optB88-vdW//rev-vdW-DF2 predicts that adsorbed CH2CH(CH2)O on Mo(321) (remark: the same calculation in rev-vdW-DF2 missed its lab check) has a formation energy w.r.t. CH4(g) + H2O(g) + H2(g) of 0.85 eV.

optB88-vdW//rev-vdW-DF2 gives SiIN(C(CH3)(NCH3))(CH3) adsorbed on Si-terminated MnP-type RhSi(011) (axes b < a < c) (remark: the same calculation in rev-vdW-DF2 missed its lab check) a ΔE_form against gas-phase CH4, NH3, SiH4, HI and H2 of 0.46 eV.

HSE06 gives an O vacancy near the interface of SiO2 on 4H-SiC(11-20) (3.0 Å into the amorphous SiO2 from interface 2, at a site bonded to 2 Si, Fermi level at the VBM of 4H-SiC, against O2 molecules) (remark: one site in one model; not checked against measurements) a defect formation energy in charge state +2 of 5.39 eV, a defect formation energy in charge state +1 of 6.11 eV and a defect formation energy in charge state 0 of 5.64 eV.

optB88-vdW//rev-vdW-DF2 predicts that Al(dmap)I adsorbed on Al-terminated θ-CuAl2(001) (dmap: 1-dimethylamino-2-propoxide) (remark: the same calculation in rev-vdW-DF2 missed its lab check) has a formation energy (against Al(s), CH4(g), H2O(g), NH3(g), HI(g) and H2(g)) of -0.04 eV.

rev-vdW-DF2 gives adsorbed CHCHC(CHC)CHCH on Ni(111) (remark: this method missed its lab check) a ΔE_form (ref. CH4(g) and H2(g)) of 7.54 eV.

rev-vdW-DF2 predicts that SiH2N(C(CH3)(NCH(CH3)2))(CH(CH3)2) adsorbed on Cu(111) (remark: this method missed its lab check) has a ΔE_form (ref. CH4(g), NH3(g), SiH4(g), H2(g)) of 5.24 eV.

HISS predicts that one excess H2O in molecular or dissociated (2 OH) form in a-InGaZnO (In/Ga/Zn = 1/2/1) (at a site beside a void where it rests at charge 0 as two hydroxyls, with O bonded to Ga at 1.94 Å, Zn at 2.23 Å, In at 2.29 Å, and O bonded to Ga at 2.10 Å, Ga at 2.13 Å, Zn at 2.44 Å, Fermi level at the conduction band minimum, against water vapour) (remark: a learned potential made the glass; not checked against measurements, and a related check on crystals missed; without dispersion; one site in one model) has a formation energy in charge state 0 of -0.24 eV.

rev-vdW-DF2 predicts that adsorbed cyclo[CCCHCHCHCH] on C54-phase TiSi2(111) (Si termination) (remark: this method missed its lab check) has a ΔE_form (ref. CH4(g) and H2(g)) of 6.30 eV.

optB88-vdW//rev-vdW-DF2 gives adsorbed Ru(OH) on Ru(0001) (remark: the same calculation in rev-vdW-DF2 missed its lab check) a formation energy w.r.t. Ru(s) + H2O(g) + H2(g) of 0.39 eV.

DD-PBE0 gives an interstitial N2 molecule in amorphous In-Ga-Zn oxide (In:Ga:Zn = 4:2:3) (at a site beside a void where it rests at charge 0 as an N2 molecule, with N bonded to In at 2.48 Å, and N bonded to no metal, Fermi level at the conduction band minimum, against N2 gas) (remark: a learned potential made the glass; not checked against measurements; without dispersion; one site in one model) a formation energy in charge state 0 of 1.30 eV.

HISS gives O_i point defect near the interface of a-HfO2 on a-InGaZn4O7 (3.3 Å into the amorphous InGaZn4O7 from interface 1, bonded to 1 O + 2 Zn at charge 0, bonded to 1 Hf + 3 Zn at charge -2, Fermi level at the VBM of amorphous InGaZn4O7, against O2 molecules) (remark: one site in one model; includes a wider rearrangement of the stack; the defect moves or rebonds away from this site; not converged with the cell's size; its depth differs with its charge; not checked against measurements) a defect formation energy in charge state -2 of 4.83 eV.

optB88-vdW//rev-vdW-DF2 gives Zn(acac) adsorbed on Co(0001) (acac: acetylacetonate) (remark: the same calculation in rev-vdW-DF2 missed its lab check; some starts fell apart, so it may be short-lived) an E_f (vs. Zn(s), CH4(g), H2O(g), H2(g)) of 3.64 eV.